Computed values

* Ir₂SbSnSr (P4/nmm), 119Sn Mössbauer spectrum: r2SCAN Sn Mössbauer isomer shift with respect to CaSnO₃ or SnO₂ 1.57 mm/s, Sn quadrupole splitting 0.74 mm/s, EFG Vzz (Sn) -8.92 ×10²¹ V/m², asymmetry parameter η of the Sn EFG tensor 0.00
* Nb2CuSn (P4/mmm), 119Sn Mössbauer spectrum: r2SCAN Sn Mössbauer isomer shift with respect to CaSnO₃ or SnO₂ 1.46 mm/s, Sn quadrupole splitting 1.08 mm/s, EFG Vzz (Sn) -13.0 ×10²¹ V/m², asymmetry parameter η of the Sn EFG tensor 0.00
* SrPt4Sn (F-43m), 119Sn Mössbauer spectrum: r2SCAN Sn Mössbauer isomer shift with respect to CaSnO₃ or SnO₂ 2.77 mm/s, Sn quadrupole splitting 0.00 mm/s
* In₂Sb₃Sn (Cc), 119Sn Mössbauer spectrum: r2SCAN+rVV10 Sn Mössbauer isomer shift with respect to CaSnO₃ or SnO₂ 2.55 mm/s, Sn quadrupole splitting 0.26 mm/s, EFG Vzz (Sn) -2.76 ×10²¹ V/m², asymmetry parameter η of the Sn EFG tensor 0.94